Formula  Case  Functional  Remark  Zero-point correction to the forward barrier (with hydrogen) [eV]  Zero-point correction to the forward barrier (with deuterium) [eV]  Zero-point correction to the reverse barrier (with hydrogen) [eV]  Zero-point correction to the reverse barrier (with deuterium) [eV]  Zero-point correction to the reaction energy (with hydrogen) [eV]  Zero-point correction to the reaction energy (with deuterium) [eV]
Si₂Ge-back-bonded Ge dangling bond near the interface of SiO2 with strain-free Si0.5Ge0.5(001)  0.5 Å into the Si0.5Ge0.5 from interface 2, total charge 0, reaction: Ge-H + NH3 → Ge-NH2 + H2  r²SCAN  one path at one site in one model; an end point may not be fully relaxed; the path dips below its start; only H's modes are counted; not checked against measurements  -0.141  -0.099  -0.040  -0.029  -0.100  -0.071
an O vacancy near the interface of nitrided SiO2 on the polar faces of 4H-SiC  5.6 Å into the amorphous SiO2 from interface 1, the Si face, (0001), of 4H-SiC against nitrided SiO2, total charge 0, reaction: Si-Si + H2O → Si-OH + H-Si  r²SCAN  one path at one site in one model; may include a change elsewhere in the stack; only H's modes are counted, with one too many at the saddle; not checked against measurements  -0.036  -0.025  0.041  0.029  -0.077  -0.055